Relaxed structures from a DFT study of Mn substituting for Si at the coincidence interface of tetragonal MoSi2(110) with O-terminated α-quartz SiO2(0001)

They can include metastable forms and reference structures, such as a clean host or a free molecule. Learned potentials proposed many of the starting structures, and made any amorphous part.

A periodic cell (MnMo47O84Si128, net moment 3.6 μB), relaxed in r2SCAN with the first 48 atoms held:
260
Lattice="13.5521 0 0 6.7438 11.755 0 -0.2335 0.089 22.9267" pbc="T T T"
Si 16.516 5.208 0.252
Si 14.206 8.975 0.281
Si 16.353 10.419 0.336
Si 7.395 2.476 0.444
Si 11.933 5.32 0.374
Si 7.378 5.059 0.493
Si 9.69 6.48 0.521
Si 7.354 10.395 0.459
Si 11.919 10.469 0.474
Mo 9.691 11.632 0.635
Si 2.939 2.711 0.666
Mo 9.672 3.852 0.741
Mo 14.16 3.919 0.703
Mo 7.372 7.801 0.739
Mo 16.52 7.82 0.676
Mo 18.681 11.581 0.721
Si 5.207 1.284 0.845
Mo 5.17 3.839 0.82
Si 14.221 6.475 0.783
Mo 11.906 7.844 0.814
Mo 14.148 11.671 0.774
Si 9.551 1.259 0.918
Si 5.196 6.381 0.853
Si 9.777 9.135 0.862
Si 18.684 9.075 0.961
Si 13.561 1.619 1.105
Si 11.735 5.017 20.385
Si 16.52 6.663 20.63
Si 7.005 3.799 20.745
Si 12.997 10.16 20.708
Si 10.858 0.272 20.845
Si 2.146 1.629 20.866
O 11.549 3.495 20.899
Si 7.978 8.313 20.953
O 2.802 5.294 21.49
O 13.618 8.91 21.526
O 2.365 0.235 21.636
O 16.378 7.924 21.607
O 7.434 2.557 21.688
O 6.739 5.064 21.739
O 11.591 6.006 21.662
O 17.234 10.795 21.851
O 12.468 11.173 21.883
O 11.331 1.356 22
O 8.478 7.139 22.009
O 7.2 9.367 21.969
O 1.94 2.75 22.056
Si 11.523 3.014 22.494
Si 4.029 0.564 2.94
Mo 1.799 1.886 2.881
Si 8.575 3.206 2.909
Si 13.046 3.309 2.926
Si 6.304 4.484 2.926
Si 10.805 4.504 2.856
Si 15.31 4.532 2.894
Mo 8.554 5.831 2.938
Si 10.819 7.132 2.939
Si 15.354 7.151 2.92
Si 8.512 8.414 2.935
Si 13.061 8.456 2.914
Si 8.548 11.039 2.889
Si 13.071 11.022 2.904
Si 17.548 11.034 2.89
Si 8.535 0.554 3.009
Mo 6.29 1.893 3.006
Mo 10.834 1.872 2.988
Si 4.048 3.232 2.962
Mo 4.035 5.835 3.009
Mo 13.073 5.843 2.957
Si 6.31 7.12 2.977
Si 17.535 8.424 3.023
Mo 6.293 9.73 3.015
Mo 10.785 9.747 3.016
Mo 15.327 9.73 3.008
Si 13.066 0.475 3.072
Si 5.186 1.249 5.183
Si 0.667 1.26 5.212
Si 9.712 1.257 5.216
Si 2.893 2.551 5.18
Si 7.434 2.556 5.22
Si 11.936 2.559 5.217
Mo 14.201 3.848 5.186
Mo 5.166 3.861 5.215
Mo 9.691 3.861 5.202
Si 7.442 5.167 5.191
Si 11.94 5.17 5.206
Si 16.45 5.173 5.226
Si 5.149 6.463 5.209
Si 9.661 6.454 5.178
Si 14.177 6.47 5.18
Mo 7.413 7.777 5.24
Mo 11.93 7.77 5.209
Si 5.158 9.088 5.248
Si 9.676 9.085 5.2
Si 14.198 9.097 5.202
Si 7.407 10.373 5.231
Si 11.927 10.384 5.219
Si 16.431 10.383 5.223
Mo 9.645 11.713 5.201
Mo 14.177 11.701 5.23
Mo 16.45 7.776 5.252
Mo 18.699 11.687 5.254
Si 4.031 0.58 7.417
Mo 1.772 1.909 7.446
Mo 6.292 1.91 7.448
Si 4.046 3.218 7.449
Si 10.815 7.115 7.439
Mo 10.784 9.728 7.449
Si 8.566 0.6 7.497
Si 13.053 0.621 7.478
Mo 10.805 1.935 7.458
Si 8.575 3.209 7.499
Si 13.064 3.206 7.518
Si 6.295 4.506 7.477
Si 10.815 4.486 7.533
Si 15.321 4.503 7.513
Mo 4.031 5.809 7.458
Mo 8.554 5.797 7.476
Mo 13.075 5.8 7.471
Si 6.284 7.107 7.51
Si 15.312 7.134 7.468
Si 8.559 8.405 7.484
Si 13.062 8.437 7.473
Si 17.555 8.448 7.537
Mo 6.276 9.709 7.516
Mo 15.283 9.758 7.459
Si 8.517 11.031 7.478
Si 13.032 11.055 7.487
Si 17.556 11.067 7.585
Si 5.107 1.271 9.627
Si 2.928 2.455 9.636
Mo 5.137 3.863 9.607
Mo 9.589 11.668 9.639
Si 0.62 1.286 9.685
Si 7.374 2.581 9.718
Si 7.463 5.104 9.727
Si 2.945 5.234 9.735
Si 9.751 6.425 9.67
Si 14.2 6.472 9.708
Mo 7.482 7.714 9.733
Mo 11.975 7.756 9.652
Mo 16.445 7.775 9.691
Si 9.75 9.037 9.734
Mo 14.04 11.791 9.698
Mo 18.756 11.789 9.686
Si 9.775 1.259 9.76
Mo 9.73 3.85 9.778
Mo 14.31 3.822 9.79
Si 12.054 5.073 9.753
Si 5.125 6.445 9.769
Si 14.204 9.153 9.751
Si 7.409 10.349 9.823
Si 11.843 10.385 9.754
Mo 5.195 9.119 9.877
Mn 16.375 10.491 9.947
Mo 11.96 2.498 10.812
Si 6.74 0.552 11.945
O 10.067 3.661 11.934
Si 15.617 3.944 11.871
Si 7.679 6.715 11.928
Si 16.785 8.792 11.879
Si 8.954 11.38 11.917
Si 12.325 7.589 11.979
O 3.529 3.256 12.323
O 5.415 1.317 12.543
O 12.517 2.024 12.622
O 18.266 8.778 12.632
O 0.884 0.092 12.741
O 8.805 5.864 12.735
O 13.614 6.988 12.771
O 9.614 10.22 12.831
O 6.37 6.666 12.928
O 15.806 9.668 12.863
O 15.311 4.926 13.128
O 7.656 0.223 13.246
Si 9.46 4.432 13.217
O 11.354 8.139 13.155
Si 4.507 2.413 13.338
Si 13.399 1.05 13.563
Si 5.581 7.877 13.672
Si 14.379 6.045 13.845
Si 10.482 9.318 13.833
Si 15.26 10.769 13.917
O 8.248 3.626 14.005
O 5.558 3.393 14.078
O 3.502 1.617 14.328
O 10.642 4.803 14.274
O 6.727 8.815 14.331
O 12.395 0.129 14.445
O 11.539 10.314 14.538
O 14.385 1.888 14.559
O 13.255 5.3 14.717
O 15.391 6.968 14.707
O 4.532 7.261 14.725
O 16.51 11.426 14.669
O 9.416 8.583 14.787
O 14.214 10.034 14.904
Si 6.925 3.563 14.958
Si 2.251 1.858 15.346
Si 11.784 5.113 15.372
Si 7.932 8.713 15.415
Si 17.88 11.76 15.45
Si 16.736 7.092 15.607
Si 12.764 10.236 15.598
O 6.752 4.945 15.782
O 7.003 2.313 15.999
O 2.441 3.305 16.007
O 10.901 1.405 16.216
O 11.423 6.485 16.163
O 7.694 7.392 16.278
O 7.905 10.05 16.296
O 2.311 0.675 16.445
O 11.909 3.866 16.391
O 12.733 11.624 16.406
O 3.372 5.746 16.465
O 16.577 8.4 16.543
O 12.508 8.941 16.502
O 18.158 10.551 16.497
Si 7.287 5.975 16.906
Si 6.577 1.202 17.104
Si 2.707 4.433 17.125
Si 11.326 2.602 17.207
Si 11.965 7.597 17.206
Si 8.508 11.16 17.287
Si 17.363 9.498 17.444
O 8.626 5.339 17.541
O 14.828 4.839 17.753
O 7.925 0.769 17.903
O 10.01 3.103 18.01
O 6.111 6.287 17.974
O 13.242 7.003 17.988
O 5.4 1.763 18.071
O 12.48 2.04 18.195
O 3.747 3.855 18.203
O 10.727 8.058 18.152
O 9.717 10.536 18.171
O 7.268 11.628 18.196
O 4.915 8.712 18.342
O 16.253 10.336 18.289
Si 9.358 4.439 18.655
Si 14.173 5.932 18.754
Si 5.561 7.385 19.039
Si 15.339 11.501 18.964
Si 13.25 0.93 19.081
Si 4.547 2.742 19.051
Si 10.352 9.34 19.072
O 10.565 5.313 19.301
O 15.38 6.712 19.474
O 8.228 4.051 19.73
O 13.214 5.134 19.767
O 11.72 9.81 19.782
O 14.135 10.841 19.798
O 9.574 0.617 19.939
O 3.442 1.937 19.928
O 4.433 6.671 19.924
O 6.863 7.811 19.916
O 18.899 11.808 19.912
O 0.762 1.681 20.031
O 5.616 3.494 19.989
O 9.245 8.911 20.178

A periodic cell (MnMo47O84Si128, net moment 2.6 μB), relaxed in r2SCAN with the first 48 atoms held:
260
Lattice="13.5521 0 0 6.7438 11.755 0 -0.2335 0.089 22.9267" pbc="T T T"
Si 16.516 5.208 0.252
Si 14.206 8.975 0.281
Si 16.353 10.419 0.336
Si 7.395 2.476 0.444
Si 11.933 5.32 0.374
Si 7.378 5.059 0.493
Si 9.69 6.48 0.521
Si 7.354 10.395 0.459
Si 11.919 10.469 0.474
Mo 9.691 11.632 0.635
Si 2.939 2.711 0.666
Mo 9.672 3.852 0.741
Mo 14.16 3.919 0.703
Mo 7.372 7.801 0.739
Mo 16.52 7.82 0.676
Mo 18.681 11.581 0.721
Si 5.207 1.284 0.845
Mo 5.17 3.839 0.82
Si 14.221 6.475 0.783
Mo 11.906 7.844 0.814
Mo 14.148 11.671 0.774
Si 9.551 1.259 0.918
Si 5.196 6.381 0.853
Si 9.777 9.135 0.862
Si 18.684 9.075 0.961
Si 13.561 1.619 1.105
Si 11.735 5.017 20.385
Si 16.52 6.663 20.63
Si 7.005 3.799 20.745
Si 12.997 10.16 20.708
Si 10.858 0.272 20.845
Si 2.146 1.629 20.866
O 11.549 3.495 20.899
Si 7.978 8.313 20.953
O 2.802 5.294 21.49
O 13.618 8.91 21.526
O 2.365 0.235 21.636
O 16.378 7.924 21.607
O 7.434 2.557 21.688
O 6.739 5.064 21.739
O 11.591 6.006 21.662
O 17.234 10.795 21.851
O 12.468 11.173 21.883
O 11.331 1.356 22
O 8.478 7.139 22.009
O 7.2 9.367 21.969
O 1.94 2.75 22.056
Si 11.523 3.014 22.494
Si 4.03 0.564 2.946
Mo 1.8 1.885 2.883
Si 8.573 3.204 2.911
Si 13.048 3.308 2.925
Si 6.303 4.481 2.928
Si 10.806 4.503 2.854
Si 15.31 4.529 2.896
Mo 8.554 5.829 2.935
Si 10.819 7.133 2.939
Si 15.354 7.148 2.92
Si 8.514 8.413 2.935
Si 13.06 8.456 2.915
Si 8.553 11.038 2.896
Si 13.069 11.021 2.906
Si 17.548 11.035 2.888
Si 8.532 0.555 3.008
Mo 6.289 1.892 3.013
Mo 10.834 1.872 2.984
Si 4.047 3.229 2.966
Mo 4.036 5.83 3.008
Mo 13.072 5.842 2.958
Si 6.31 7.117 2.975
Si 17.536 8.422 3.019
Mo 6.296 9.728 3.014
Mo 10.787 9.747 3.019
Mo 15.325 9.731 3.006
Si 13.072 0.473 3.066
Si 5.185 1.244 5.197
Si 0.67 1.257 5.208
Si 9.715 1.259 5.202
Si 2.895 2.546 5.195
Si 7.43 2.552 5.239
Si 11.939 2.559 5.215
Mo 14.201 3.847 5.188
Mo 5.162 3.861 5.226
Mo 9.692 3.861 5.201
Si 7.44 5.165 5.188
Si 11.94 5.169 5.207
Si 16.449 5.17 5.223
Si 5.146 6.464 5.207
Si 9.662 6.453 5.174
Si 14.177 6.468 5.18
Mo 7.42 7.768 5.231
Mo 11.934 7.771 5.216
Mo 16.448 7.77 5.241
Si 5.163 9.085 5.238
Si 9.678 9.087 5.201
Si 14.2 9.094 5.195
Si 7.407 10.367 5.245
Si 11.928 10.388 5.235
Si 16.432 10.377 5.209
Mo 9.65 11.713 5.214
Mo 14.18 11.696 5.236
Mo 18.701 11.692 5.236
Si 10.804 7.113 7.443
Si 15.32 7.138 7.443
Si 4.045 0.589 7.485
Si 8.575 0.603 7.461
Si 13.052 0.608 7.47
Mo 1.758 1.907 7.452
Mo 6.311 1.903 7.459
Mo 10.813 1.93 7.46
Si 4.062 3.202 7.473
Si 8.572 3.209 7.494
Si 13.059 3.2 7.528
Si 6.287 4.508 7.477
Si 10.809 4.485 7.528
Si 15.319 4.5 7.512
Mo 4.014 5.833 7.461
Mo 8.553 5.794 7.474
Mo 13.074 5.806 7.479
Si 6.287 7.123 7.489
Si 8.543 8.409 7.488
Si 13.06 8.439 7.474
Si 17.61 8.463 7.547
Mo 6.273 9.712 7.489
Mo 10.788 9.721 7.454
Mo 15.319 9.741 7.475
Si 8.512 11.022 7.475
Si 13.044 11.07 7.527
Si 17.579 11.051 7.5
Si 2.933 2.445 9.623
Mo 5.13 3.907 9.628
Si 9.776 1.271 9.72
Si 14.13 1.274 9.676
Si 7.366 2.538 9.694
Si 7.439 5.124 9.704
Si 12.037 5.073 9.743
Si 2.946 5.248 9.736
Si 9.714 6.436 9.682
Si 5.132 6.479 9.723
Si 14.183 6.468 9.698
Mo 7.446 7.72 9.718
Mo 11.954 7.762 9.655
Mo 16.442 7.835 9.701
Si 9.717 9.036 9.725
Si 11.854 10.378 9.739
Si 16.424 10.466 9.741
Mo 9.545 11.647 9.659
Mo 14.194 11.7 9.708
Mo 18.695 11.696 9.651
Mo 9.713 3.846 9.785
Mo 14.302 3.823 9.788
Si 14.195 9.135 9.757
Si 7.354 10.331 9.768
Mn 5.109 1.234 10.02
Mo 5.131 9.132 10.22
Mo 11.93 2.488 10.787
Si 6.828 0.533 11.94
O 10.047 3.679 11.93
Si 15.611 3.957 11.871
Si 7.624 6.726 11.911
Si 16.647 8.734 11.932
Si 8.895 11.331 11.913
Si 12.285 7.584 11.979
O 5.425 1.341 12.396
O 3.516 3.279 12.361
O 18.252 8.807 12.535
O 12.492 1.985 12.591
O 8.741 5.861 12.726
O 7.57 11.775 12.745
O 13.585 7.006 12.773
O 9.608 10.216 12.838
O 6.321 6.676 12.93
O 15.773 9.663 12.935
O 15.3 4.96 13.116
Si 9.434 4.448 13.21
O 11.302 8.106 13.161
O 7.611 0.221 13.32
Si 4.516 2.394 13.301
Si 13.384 1.034 13.547
Si 5.549 7.913 13.636
Si 14.348 6.054 13.84
Si 10.467 9.309 13.841
O 8.255 3.614 14.016
Si 15.243 10.776 13.983
O 5.587 3.333 14.053
O 3.539 1.568 14.297
O 10.615 4.837 14.26
O 6.693 8.848 14.301
O 12.395 0.153 14.483
O 14.418 1.886 14.487
O 11.555 10.291 14.522
O 13.228 5.292 14.701
O 15.334 6.986 14.724
O 4.448 7.346 14.66
O 16.509 11.45 14.678
O 9.389 8.614 14.81
Si 6.931 3.523 14.961
O 14.222 10.045 14.991
Si 2.269 1.815 15.301
Si 11.759 5.111 15.363
Si 7.887 8.705 15.403
Si 17.877 11.756 15.477
Si 16.699 7.091 15.594
Si 12.741 10.228 15.626
O 6.723 4.887 15.806
O 7.011 2.266 15.988
O 2.46 3.244 16.008
O 11.407 6.47 16.177
O 7.638 7.342 16.191
O 10.885 1.378 16.271
O 7.831 9.994 16.35
O 2.296 0.6 16.365
O 11.884 3.847 16.36
O 3.377 5.706 16.38
O 12.679 11.613 16.436
O 12.472 8.93 16.515
O 18.141 10.515 16.484
O 16.56 8.359 16.585
Si 7.266 5.952 16.893
Si 6.566 1.184 17.112
Si 2.715 4.412 17.091
Si 11.316 2.606 17.22
Si 11.951 7.579 17.222
Si 8.486 11.134 17.274
O 8.621 5.355 17.536
Si 17.356 9.476 17.456
O 14.841 4.843 17.721
O 7.919 0.745 17.897
O 10 3.116 18.012
O 6.104 6.286 17.967
O 13.245 6.993 17.982
O 5.404 1.775 18.076
O 12.481 2.071 18.21
O 3.756 3.868 18.188
O 10.72 8.04 18.176
O 9.704 10.52 18.155
O 7.272 11.665 18.183
O 16.256 10.325 18.298
O 4.921 8.711 18.35
Si 9.351 4.454 18.654
Si 14.179 5.92 18.741
Si 4.544 2.754 19.05
Si 5.564 7.379 19.042
Si 15.341 11.493 18.967
Si 13.247 0.948 19.084
Si 10.349 9.339 19.073
O 10.561 5.319 19.304
O 15.384 6.699 19.468
O 8.219 4.059 19.723
O 13.211 5.122 19.75
O 11.719 9.819 19.775
O 14.138 10.837 19.802
O 9.574 0.616 19.935
O 3.433 1.946 19.917
O 4.434 6.669 19.926
O 6.87 7.803 19.912
O 18.897 11.816 19.904
O 0.758 1.687 20.04
O 5.611 3.501 19.993
O 9.243 8.922 20.184

A periodic cell (MnMo47O84Si128, net moment 2.7 μB), relaxed in r2SCAN with the first 48 atoms held:
260
Lattice="13.5521 0 0 6.7438 11.755 0 -0.2335 0.089 22.9267" pbc="T T T"
Si 16.516 5.208 0.252
Si 14.206 8.975 0.281
Si 16.353 10.419 0.336
Si 7.395 2.476 0.444
Si 11.933 5.32 0.374
Si 7.378 5.059 0.493
Si 9.69 6.48 0.521
Si 7.354 10.395 0.459
Si 11.919 10.469 0.474
Mo 9.691 11.632 0.635
Si 2.939 2.711 0.666
Mo 9.672 3.852 0.741
Mo 14.16 3.919 0.703
Mo 7.372 7.801 0.739
Mo 16.52 7.82 0.676
Mo 18.681 11.581 0.721
Si 5.207 1.284 0.845
Mo 5.17 3.839 0.82
Si 14.221 6.475 0.783
Mo 11.906 7.844 0.814
Mo 14.148 11.671 0.774
Si 9.551 1.259 0.918
Si 5.196 6.381 0.853
Si 9.777 9.135 0.862
Si 18.684 9.075 0.961
Si 13.561 1.619 1.105
Si 11.735 5.017 20.385
Si 16.52 6.663 20.63
Si 7.005 3.799 20.745
Si 12.997 10.16 20.708
Si 10.858 0.272 20.845
Si 2.146 1.629 20.866
O 11.549 3.495 20.899
Si 7.978 8.313 20.953
O 2.802 5.294 21.49
O 13.618 8.91 21.526
O 2.365 0.235 21.636
O 16.378 7.924 21.607
O 7.434 2.557 21.688
O 6.739 5.064 21.739
O 11.591 6.006 21.662
O 17.234 10.795 21.851
O 12.468 11.173 21.883
O 11.331 1.356 22
O 8.478 7.139 22.009
O 7.2 9.367 21.969
O 1.94 2.75 22.056
Si 11.523 3.014 22.494
Si 4.032 0.562 2.944
Mo 1.801 1.883 2.886
Si 8.578 3.203 2.907
Si 13.053 3.305 2.928
Si 6.304 4.481 2.928
Si 10.81 4.501 2.854
Si 15.314 4.527 2.9
Mo 8.558 5.827 2.934
Si 10.823 7.13 2.938
Si 15.358 7.145 2.922
Si 8.517 8.411 2.935
Si 13.064 8.453 2.913
Si 8.553 11.036 2.892
Si 13.073 11.019 2.903
Si 17.553 11.032 2.889
Si 8.537 0.55 3.006
Mo 6.292 1.891 3.008
Mo 10.839 1.87 2.983
Si 4.049 3.228 2.965
Mo 4.039 5.829 3.009
Mo 13.077 5.839 2.959
Si 6.313 7.116 2.975
Si 17.539 8.418 3.021
Mo 6.299 9.726 3.014
Mo 10.79 9.745 3.018
Mo 15.33 9.727 3.006
Si 13.079 0.473 3.071
Si 5.19 1.243 5.189
Si 0.678 1.256 5.231
Si 9.722 1.254 5.201
Si 2.898 2.545 5.195
Si 7.44 2.549 5.214
Si 11.948 2.554 5.215
Mo 14.207 3.844 5.192
Mo 5.169 3.855 5.225
Mo 9.698 3.856 5.199
Si 2.903 5.163 5.232
Si 7.447 5.163 5.186
Si 11.948 5.164 5.208
Si 9.668 6.45 5.172
Si 5.152 6.46 5.207
Si 14.183 6.463 5.184
Mo 7.424 7.767 5.232
Mo 11.939 7.766 5.214
Mo 16.451 7.767 5.247
Si 5.169 9.081 5.242
Si 9.682 9.081 5.2
Si 14.206 9.089 5.194
Si 7.413 10.365 5.246
Si 11.934 10.379 5.223
Si 16.437 10.372 5.212
Mo 9.654 11.707 5.206
Mo 14.186 11.691 5.229
Mo 18.706 11.686 5.239
Si 4.027 0.589 7.433
Mo 6.325 1.886 7.448
Si 10.808 7.108 7.438
Si 8.578 0.602 7.458
Si 13.066 0.603 7.472
Mo 1.778 1.893 7.455
Mo 10.817 1.922 7.457
Si 4.048 3.196 7.499
Si 8.586 3.207 7.489
Si 13.067 3.196 7.542
Si 6.299 4.497 7.458
Si 10.818 4.481 7.521
Si 15.327 4.475 7.539
Mo 4.024 5.83 7.461
Mo 8.557 5.79 7.47
Mo 13.079 5.804 7.48
Si 6.295 7.118 7.493
Si 15.326 7.129 7.453
Si 8.55 8.404 7.487
Si 13.066 8.428 7.473
Mo 6.28 9.706 7.497
Mo 10.799 9.717 7.452
Mo 15.321 9.743 7.487
Si 8.526 11.014 7.484
Si 13.054 11.043 7.497
Si 17.587 11.046 7.504
Si 17.613 8.456 7.552
Si 5.125 1.244 9.61
Mo 5.183 3.863 9.603
Mo 11.957 7.748 9.649
Mo 9.609 11.635 9.65
Si 9.793 1.273 9.718
Si 14.149 1.298 9.662
Si 7.404 2.56 9.702
Si 7.458 5.105 9.709
Si 12.017 5.088 9.741
Si 2.967 5.212 9.726
Si 9.714 6.438 9.68
Si 5.143 6.463 9.722
Si 14.183 6.463 9.716
Mo 7.454 7.718 9.723
Mo 16.453 7.815 9.711
Si 9.732 9.039 9.73
Si 11.861 10.359 9.748
Mo 14.132 11.736 9.696
Mo 18.709 11.691 9.65
Mo 14.23 3.847 9.806
Mo 9.725 3.853 9.776
Si 14.194 9.137 9.757
Si 7.378 10.329 9.769
Si 16.416 10.472 9.751
Mn 2.951 2.487 9.964
Mo 5.138 9.13 10.2
Mo 11.92 2.516 10.79
Si 6.744 0.552 11.924
O 10.028 3.679 11.934
Si 15.497 3.945 11.939
Si 7.62 6.731 11.919
Si 16.657 8.744 11.927
Si 8.901 11.358 11.904
Si 12.274 7.605 11.975
O 3.391 3.166 12.351
O 5.408 1.306 12.529
O 18.259 8.816 12.527
O 12.471 1.999 12.596
O 0.823 0.053 12.723
O 8.735 5.865 12.731
O 13.576 7.039 12.78
O 9.588 10.238 12.842
O 6.317 6.686 12.939
O 15.775 9.651 12.936
O 7.638 0.223 13.242
Si 9.399 4.437 13.212
O 15.301 4.999 13.151
O 11.29 8.132 13.153
Si 4.467 2.37 13.331
Si 13.369 1.044 13.54
Si 5.537 7.921 13.64
Si 10.451 9.331 13.84
Si 14.318 6.089 13.859
O 5.498 3.388 14.05
O 8.187 3.615 13.987
Si 15.235 10.793 13.951
O 10.567 4.805 14.288
O 6.675 8.857 14.316
O 3.51 1.56 14.352
O 12.388 0.148 14.472
O 14.391 1.901 14.489
O 11.535 10.312 14.527
O 4.418 7.356 14.647
O 13.186 5.301 14.679
O 16.5 11.459 14.661
O 15.297 7.007 14.76
O 9.376 8.627 14.805
Si 6.868 3.517 14.941
O 14.205 10.079 14.963
Si 2.228 1.81 15.328
Si 11.731 5.097 15.365
Si 7.877 8.69 15.405
Si 17.867 11.753 15.464
Si 16.683 7.095 15.6
Si 12.732 10.226 15.619
O 6.693 4.854 15.833
O 6.951 2.229 15.934
O 2.421 3.233 16.043
O 7.641 7.3 16.146
O 11.385 6.449 16.192
O 10.882 1.371 16.27
O 2.237 0.582 16.373
O 11.892 3.832 16.356
O 3.368 5.697 16.363
O 7.818 9.946 16.395
O 12.477 8.897 16.468
O 18.131 10.508 16.468
O 12.665 11.579 16.48
O 16.558 8.35 16.606
Si 7.254 5.937 16.89
Si 6.543 1.178 17.104
Si 2.702 4.418 17.098
Si 11.315 2.597 17.218
Si 11.942 7.574 17.213
Si 8.464 11.112 17.293
O 8.609 5.349 17.541
Si 17.349 9.484 17.458
O 14.831 4.863 17.721
O 7.904 0.771 17.899
O 10.001 3.116 18.008
O 6.098 6.308 17.958
O 13.23 7.002 17.993
O 5.386 1.789 18.062
O 12.478 2.06 18.21
O 3.745 3.885 18.199
O 10.714 8.054 18.16
O 9.701 10.531 18.168
O 7.253 11.637 18.205
O 16.246 10.345 18.284
O 4.914 8.73 18.363
Si 9.351 4.452 18.654
Si 14.172 5.932 18.747
Si 4.537 2.764 19.048
Si 5.559 7.392 19.042
Si 15.331 11.51 18.961
Si 13.244 0.942 19.09
Si 10.348 9.343 19.075
O 10.562 5.318 19.302
O 15.378 6.707 19.473
O 8.224 4.056 19.729
O 13.212 5.124 19.755
O 11.719 9.814 19.776
O 14.134 10.844 19.799
O 9.574 0.62 19.935
O 3.433 1.951 19.918
O 4.432 6.672 19.922
O 6.868 7.806 19.913
O 18.896 11.811 19.911
O 0.759 1.686 20.038
O 5.613 3.503 19.989
O 9.245 8.918 20.184
